{"formula": "ordered Sn0.5Si0.5O2", "sg": "Cmmm", "xc": "DFT (PBE)", "bulk modulus [GPa]": 205}